amorphous gallium-zinc oxide (5:1 Ga:Zn), O atom (bonded to 4 Ga; to 3 Ga without the defect; 3.41 Å from the defect) at an O vacancy holding one H (charge -1; as H on metal; the missing O was bonded to 3 Ga; nearest metals Ga at 1.5 Å, Ga at 1.7 Å, Ga at 1.9 Å, Ga at 3.3 Å and Ga at 3.5 Å) by LAK on r²SCAN geometries (remark: such values missed their lab check; a learned potential made the glass; metals trap two of the electrons, and in HSE06 such forms are almost never as stable as charge +1) => nuclear quadrupole coupling constant C_Q of ¹⁷O -1.60 MHz
amorphous In-Ga-Zn-O (In:Ga:Zn = 4:2:3), In atom (neighbours O at 2.06, 2.08, 2.17, 2.19 and 2.24 Å; nearest metal In at 3.09 Å; 2.48 Å from the defect) at interstitial H (charge 0; as H on metal; nearest metals In at 2.0 Å, In at 2.2 Å, Ga at 2.3 Å, In at 2.5 Å and In at 3.3 Å) by r2SCAN meta-GGA (remark: a learned potential made the glass; this form is never the stable one in HSE06) => local s spin magnetization inside the PAW sphere -0.002 electrons, on-site p spin magnetisation within the PAW radius -0.003 electrons, atomic d spin population ρd within the PAW radius 0.000 electrons
bixbyite In₂O₃ (Ia-3, #206), Mo_In, on the In site with 6 O neighbours at a mean 2.19 Å, net spin 1 μB at charge +2 and 2 μB at charge +1, in a metastable form at charge +2 by HSE06 hybrid DFT (remark: the host also self-traps holes; such barriers missed their lab check, and real ones can be far lower) => Marcus hole-capture barrier, q = +1 0.46 eV
gaseous Ti(MeCp)(NEt2)3 by PBE0-D3(BJ) => shortest Ti-C distance, centre to ligand 2.387 Å, maximum centre–ligand Ti–C bond distance 2.438 Å, shortest Ti-N distance, centre to ligand 1.922 Å, maximum centre–ligand Ti–N bond distance 1.939 Å, IAO charge on the central Ti 1.30 e, QTAIM charge on the central Ti 2.04 e
a-SiO₂ (4.1 OH/nm²), reaction O-H* + Mo(NtBu)2(NMe2)2 → O-Mo(NtBu)2(NMe2)* + HNMe2 (Mo(NtBu)2(NMe2)2 = bis(tert-butylimido)bis(dimethylamido)molybdenum) at a full inhibitor layer of acetic acid (bound by AcOH + OH* → C2H3O2* + H2O; 3.4 per nm²), 1.45 nm² cell by ωB97M-V//r²SCAN+rVV10 (remark: not checked against measurements; one patch of a glass that a learned potential made; the separated products may be too high; the slab has a lower form) => E(separated products) − E(separated reactants) -0.39 eV
gas-phase reaction TiEt4 + H2O → TiEt3(OH) + C2H6 by PBE0-D3(BJ) => magnitude of the imaginary frequency at the transition state 777 cm^-1, transition-state O-H bond length (bond being broken) 1.116 Å, transition-state Ti-C bond length (bond being broken) 2.302 Å, C···H separation in the TS structure for the nascent bond 1.526 Å, Ti···O separation in the TS structure for the nascent bond 2.098 Å
gas-phase dissociative electron attachment e⁻ + GaMe2(NH2) → GaMe2⁻ + NH2 by PBE0-D3(BJ)//ωB97X-D3(BJ) (remark: not checked against measurements) => thermochemical reaction threshold ΔE(0 K) 2.97 eV
amorphous In-Ga-Zn-O (In:Ga:Zn = 3:2:1), O vacancy holding one H (charge 0; as H on metal; the missing O was bonded to 1 In, 1 Ga and 1 Zn; nearest metals Zn at 1.9 Å, Ga at 1.9 Å, In at 2.2 Å, Ga at 3.3 Å and Ga at 3.8 Å) by HSE06 hybrid DFT (remark: not checked against measurements; a learned potential made the glass) => energy measured from the midpoint of the two neighbouring charge states' energies (never thermodynamically stable if positive) 1.25 eV
electron-induced dipolar dissociation of gaseous AsCl₂(SH) into AsCl₂⁺ and SH⁻ by r²SCAN-D4//ωB97X-D3(BJ) (remark: not checked against measurements) => thermochemical reaction threshold ΔE(0 K) 8.90 eV
gas-phase reaction SnMe(NMe2)3 + H2O → Sn(NMe2)3(OH) + CH4 by ωB97M-V//PBE0-D3(BJ) (remark: not checked against measurements) => reaction enthalpy at 298 K -42.9 kJ mol⁻¹, reaction Gibbs free energy at 298 K and 1 bar -42 kJ mol⁻¹, reaction Gibbs free energy at 500 K and 1 bar -42 kJ mol⁻¹, reaction Gibbs free energy at 700 K and 1 bar -42 kJ mol⁻¹
clean NiAl(110) slab, surface Al atom (bonded to 6 Ni and 4 Al, and to Se of the adsorbate; level with the adsorbate-free surface's top heavy atom; one of 2 alike) beside reacted H2Se (split into Se (on Al and Ni) and 2 × H (on Ni)), coverage 1.08 per nm² by r²SCAN ΔSCF on r²SCAN+rVV10 geometries (remark: its lab check passed, but had no case like this; other products may be lower) => ΔBE(Al 2p3/2) vs. the substrate peak 0.35 eV, Al 2p3/2 initial-state shift vs. the substrate line 0.51 eV, final-state contribution to the Al 2p3/2 core-level shift relative to the substrate peak -0.16 eV
amorphous In-Ga-Zn-O (In:Ga:Zn = 1:2:1), Ga atom (bonded to 4 O; 3.16 Å from the defect) at an O vacancy holding one H (charge -1; as H on metal; the missing O was bonded to 1 In, 1 Ga and 1 Zn; nearest metals In at 2.0 Å, Zn at 2.1 Å, Ga at 2.6 Å, Ga at 3.2 Å and Zn at 3.5 Å) by r2SCAN meta-GGA (remark: such values missed their lab check; a learned potential made the glass; metals trap two of the electrons, and in HSE06 such forms are almost never as stable as charge +1; includes a lasting rearrangement of the glass; the sign means little, as η is near 1) => ⁷¹Ga QCC (C_Q) -22.1 MHz, electric-field-gradient (EFG) asymmetry η 0.93
interstitial O in amorphous InGaZnO4 (cooled at 270 K/ps), at a site where it rests at charge 0 as a peroxide ion, with O bonded to Zn at 1.94 Å, Zn at 1.98 Å, and O bonded to Zn at 1.93 Å, In at 2.15 Å by HSE06 hybrid DFT (remark: a learned potential made the glass; not checked against measurements, and a related check on crystals missed; one site in one model) => (0/2−) level relative to the valence band maximum 1.67 eV
rutile SnO2 (P42/mnm), vacancy of O, in its lowest form at each charge by HSE06 hybrid DFT (remark: not checked against measurements) => lowest principal value of the force dipole tensor at defect charge q = 0 (positive when it dilates the crystal) -1.8 eV, intermediate eigenvalue of the elastic dipole tensor in charge state 0 (positive for lattice expansion) 0.1 eV, largest principal value of the elastic dipole tensor in charge state 0 (positive for lattice expansion) 4.8 eV
N_S substitution with a neighbouring V_S on the far side of free-standing 1L 2H-MoS₂ by rev-vdW-DF2 (remark: such values missed their lab check) => (+/0) level relative to the valence band maximum 0.55 eV, (+/0) level's depth below the conduction band minimum 1.18 eV, ε(+1/0) vs. vacuum -5.61 eV, (0/−) level relative to the valence band maximum 1.52 eV, (0/−) level's depth below the conduction band minimum 0.21 eV, ε(0/-1) vs. vacuum -4.64 eV
Ru(0001), with a quarter layer of O in hcp hollows (2×2), O atom (bonded to C, and to Ru of the surface) of intact adsorbed EtCOOH, coverage 0.99 per nm² by RPBE ΔSCF on r²SCAN+rVV10 geometries (remark: its lab check passed, but had no case like this) => O 1s binding energy (referenced to the Fermi level, calibrated to one measured line) 532.03 eV
Ru(cyclo[C(CHCH3)CHCHCHCH]) adsorbed on Ru/Si-terminated CsCl-type RuSi(110) by optB88-vdW//rev-vdW-DF2 (remark: the same calculation in rev-vdW-DF2 missed its lab check) => formation energy with Ru(s), CH₄(g) and H₂(g) as reference states 6.99 eV
clean (110) facet of W, reaction [C3H8N]* + HfCp(NMe2)3 → NMe2* + [C3H8N]Hf(C5H5)(NMe2)2* (HfCp(NMe2)3 = (cyclopentadienyl)tris(dimethylamido)hafnium) at a full inhibitor layer of trimethylamine (bound by NMe3 → C3H8N* + ½ H2; 3.4 per nm²), less one molecule per cell,, 1.48 nm² cell, gas at 10 Pa by transition-state theory on rev-vdW-DF2//r²SCAN+rVV10 (remark: not checked against measurements; with estimated vibrations) => log10 of the rate constant from the adsorbed state in s⁻¹ at 250 °C -18.1
TiN(001)/m-ZrO₂(010)/TiN(001) stack with 5.5 excess O nm⁻² and an interstitial O, 2.5 Å from the electrode's outer plane at interface 1, 9.2×10¹³ per cm² by DFT (PBEsol) (remark: one site in one model) => electron transfer to the electrode from the defect (QTAIM/Bader), number of electrons -0.86, Bader charge of the O atom -1.07 e
reaction Co(acac)3(g) + 2 SiH2Cl2(g) → CoSi2(s) + 2 CH3CCH(g) + 3 CH2CO(g) + 3 CO(g) + 7/2 H2(g) + 4 HCl(g), acac: acetylacetonate by RPBE//rev-vdW-DF2 (remark: this method missed its lab check, putting depositions too far uphill) => reaction energy (electronic) 12.39 eV, Gibbs reaction energy at 200 °C, all gases at 1 bar each 1.84 eV, Gibbs reaction energy at 300 °C, all gases at 1 bar each -0.04 eV, Gibbs reaction energy at 400 °C, all gases at 1 bar each -1.92 eV
Ge–H bond scission by OH⁻(aq) in the GeH(GeH₃)F-H cluster model of germanium, 3 further explicit waters, etchant at 1 mol/L, an alternative to the lowest path found, associative path by ωB97M-V/SMD//B3LYP-D4 (remark: this method missed its lab check; rough, as a constrained structure stands in for a saddle; ωB97M-V's barriers for Ge and SiGe are far above those from measured etch rates) => free energy of activation ΔG_act (25 °C, max. rise from reactants or any prior minimum) 106.6 kJ mol⁻¹
one Kr atom on free-standing graphene with a six-atom hole (one ring) by RPBE-D3(0) on r²SCAN+rVV10 geometries (remark: r2SCAN+rVV10 missed its lab check on the few such cases measured) => physisorption energy (negative if bound) -0.115 eV
otherwise H-covered 4H-SiC(11-20), reaction C2H2(g) → C2H2* (addition to dangling bonds; one C atom bonds to the bare site) at a bare Si atom, a neighbouring C bears H, 1.07 nm² cell by ωB97M-V//r²SCAN+rVV10 with a CCSD(T) cluster correction (remark: r2SCAN+rVV10 missed its lab check on barriers; the saddle covers only part of the step; the saddle may be that of another motion) => activation energy from the start of the reaction path 0.15 eV, TS energy vs. separated reactants -0.06 eV
coherent epitaxial Co film on Nb(110) by rev-vdW-DF2 (remark: the same calculation in r2SCAN+rVV10 missed its lab check on wetting) => ΔEf (ML 1) per atom vs. unstrained bulk metal, negative for wetting 0.23 eV, energy change per atom on transferring metal from its unstrained bulk to monolayer 2 0.50 eV, energy change per atom on transferring metal from its unstrained bulk to monolayer 3 0.45 eV, difference in surface energy between the 1 ML-covered and clean substrate, film atoms referenced to the bulk metal 0.48 J/m2, adsorption energy per atom of the first monolayer, free-atom reference (positive = exothermic) 4.94 eV, burial energy per atom of the first monolayer, below the substrate's top layer 0.08 eV
diamond-cubic Ge (Fd-3m), interstitial Ti, in its lowest form at each charge by HSE06 hybrid DFT => ΔV_rel (q = +1, EF = EV) 13.0 Å3, relaxation volume (charge state +1, electron reservoir at the CBM) 21.1 Å3, dΔE_f/dε for (001) in-plane biaxial strain (positive in tension), q = +1, εF = 0 at the VBM -77 meV/%, dE^f/dε under [110] uniaxial tension, charge state +1, EF = EV -37 meV/%
amorphous indium-gallium oxide (2:1 In:Ga), In atom (bonded to 6 O; 3.38 Å from the defect) at an O vacancy (charge +2; the missing O was bonded to 2 In and 1 Ga; nearest metals Ga at 1.8 Å, In at 2.5 Å, In at 2.6 Å, In at 2.9 Å and In at 3.4 Å) by HSE06 on r²SCAN geometries (remark: such values missed their lab check, which had only other elements; a learned potential made the glass; includes a lasting rearrangement of the glass) => ¹¹⁵In quadrupole coupling C_Q (eQV_zz/h) 181 MHz
NbP (I41md), free-standing 0.49 nm diameter [100] nanowire, 4 atoms per repeat, as Nb2P2 by r2SCAN meta-GGA => N(EF) (with broadening, EF within the gap) 0.0110 states/(eV atom)
amorphous gallium-zinc oxide (1:5 Ga:Zn), Zn atom (neighbours O at 1.84, 1.85 and 1.93 Å; nearest metal Zn at 2.78 Å; 4.46 Å from the defect) at an O vacancy (charge +1; the missing O was bonded to 5 Zn; nearest metals Zn at 2.2 Å, Zn at 2.2 Å, Zn at 2.3 Å, Zn at 2.4 Å and Zn at 2.7 Å) by LAK on r²SCAN geometries (remark: not checked against measurements; a learned potential made the glass; it may ionize in a larger cell; the isotropic part lacks core polarization; this form is never the stable one in HSE06) => a_iso(⁶⁷Zn) 12.5 MHz, principal ⁶⁷Zn hyperfine coupling constant of smallest magnitude 11.3 MHz, ⁶⁷Zn hyperfine tensor eigenvalue of second-largest magnitude 12.4 MHz, largest-magnitude principal component of the zinc-67 hyperfine interaction 13.7 MHz
uncovered (110) face of molybdenum, C atom (in C8H13Pt; bonded to 3 H and Pt, and to 2 Mo of the surface) of the adsorbed product of the step Pt(MeCp)Me3 → Pt(MeCp)Me2* + Me*, coverage 0.89 per nm² by RPBE ΔSCF on r²SCAN+rVV10 geometries (remark: not checked against measurements; the product may have lower forms) => C 1s BE shift (adsorbate-free surface WF added, ref. C bonded to 3 H and Pt in MeCpPtMe3 gas) -0.91 eV
Ti(0001) whose terrace holds 0.8 Br atoms per nm², etch step *TiBr2 + *Br → TiBr3(g) (the Ti is an adatom, and takes Br from the terrace), 1.19 nm² cell by r²SCAN+rVV10 (remark: not checked against measurements; other bonds change too; r2SCAN+rVV10's magnetism here may be an artefact) => activation energy barrier 0.21 eV, ETS − E_products(ads) 0.06 eV
Ge–F bond cleavage in Ge(OH)₃-F by H2O in aqueous solution, 3 further explicit waters, in pure water, associative path by ωB97M-V/SMD//B3LYP-D4 (remark: this method missed its lab check) => free energy of activation ΔG_act (25 °C, max. rise from reactants or any prior minimum) 40.3 kJ mol⁻¹, log10 of the Eyring rate constant per bond (s⁻¹) in pure water at 25 °C 5.7
surface reaction Ta(NH₃)I₄(ads) → Ta(NH₂)(HI)I₃(ads) on N-terminated ε-TaN(10-11) by harmonic transition-state theory on RPBE//rev-vdW-DF2 (remark: only an estimate, as no saddle converged) => log10(k1/s⁻¹), forward step, T = 200 °C -5.5, log10(k1/s⁻¹), forward step, T = 300 °C -2.2, log10(k1/s⁻¹), forward step, T = 400 °C 0.1, log10(k_rev/s⁻¹) at 300 °C 6.3